Computed values

Calculations on CaMgY4O8 (Amm2) with vdW-DF-cx (remark: doubtful: it includes the strain energy of another functional's geometry) yield a mixing enthalpy with respect to Cmcm CaY$_{2}$O$_{4}$ and Cmcm MgY$_{2}$O$_{4}$ of 2.443 meV atom⁻¹.